First-principles data

1. TaRh2Cu in Fm-3m: r²SCAN mean Bader charge (Ta) 1.54 e, mean Bader charge (Rh) -0.79 e, mean Bader charge (Cu) 0.04 e
2. La5Cu2Ga3Al15 in I4mm, No. 107: r²SCAN mean Bader charge (La) 1.35 e, mean Bader charge (Cu) -2.14 e, mean Bader charge (Ga) -2.02 e, mean Bader charge (Al) 0.24 e
3. K6MnSe4 in P63mc: r²SCAN+rVV10 mean Bader charge (K) 0.78 e, mean Bader charge (Mn) 1.04 e, mean Bader charge (Se) -1.43 e
4. CaSc(BO3)2 in R-3, No. 148: r²SCAN mean Bader charge (Ca) 1.66 e, mean Bader charge (Sc) 2.18 e, mean Bader charge (B) 2.42 e, mean Bader charge (O) -1.45 e
5. GdNi2GeSi in I4mm, No. 107: r²SCAN mean Bader charge (Gd) 1.60 e, mean Bader charge (Ni) -0.47 e, mean Bader charge (Ge) -0.54 e, mean Bader charge (Si) -0.12 e
6. Y10Ge3Se7 in C2/m, No. 12: r²SCAN mean Bader charge (Y) 1.74 e, mean Bader charge (Ge) -2.16 e, mean Bader charge (Se) -1.56 e
7. AgAl2O(BO3)2 in C2, No. 5: r²SCAN mean Bader charge (Ag) 1.11 e, mean Bader charge (Al) 2.58 e, mean Bader charge (B) 2.43 e, mean Bader charge (O) -1.59 e
8. AgMnIn4S8 in R3m, No. 160: r²SCAN mean Bader charge (Ag) 0.47 e, mean Bader charge (Mn) 1.35 e, mean Bader charge (In) 1.44 e, mean Bader charge (S) -0.95 e